Crystal & System & Theory & Remark & Bader charge on Si in the ground state [e] & Si Bader charge (core-hole state, incl. hole charge) [e] & Si local magnetic moment (spin part, ground state) [μB] & on-site spin magnetic moment μs of Si (XPS final state, with core hole) [μB] & Bader electrons gained by the adsorbate upon core-hole creation (overestimates the charge transfer) \\
\hline
α-cristobalite SiO2(101) with 4.9 single silanols per nm² & Si atom (in C2H6Si; bonded to 2 C, and to O of the surface) of the adsorbed product of the step O-SiMe2(NMe2)* + H → O-SiMe2* + HNMe2 (earlier: SiMe2(NMe2)2 binds at O-H and loses NMe2 as HNMe2), coverage 0.61 per nm² & r2SCAN on r2SCAN+rVV10 geometries & the product may have lower forms & 2.23 & 1.82 & 0.25 & 0.35 & 0.33 \\